Crystal; Space group; Functional; Resistivity ρ at 300 K [uOhm cm]
RhBe2; I4/mmm; DFT-PBEsol; 9.7
Ba₂CuRhN₂; Pmmm; DFT-PBEsol; 15.3
Y3MgRu2; P4/mmm; DFT-PBEsol; 16.3
LaZnGe; P6̄m2; DFT-PBEsol; 82.5
shandite-type Rh₃In₂S₂; -; DFT-r2SCAN; 58.4
CaZn₅; P6/mmm; DFT-PBEsol; 12.0
Ra₂IrH₄; I4/mmm; DFT-r2SCAN; 16.3
CaNi2Si2; I4/mmm; DFT-PBEsol; 12.5